Crystal  Space group  Theory  Mixing enthalpy with respect to P3221 SiO2 and P3221 GeO2 [meV atom⁻¹]
Si2GeO6  C2, monoclinic  rigid-ion Morse (force field)  7.774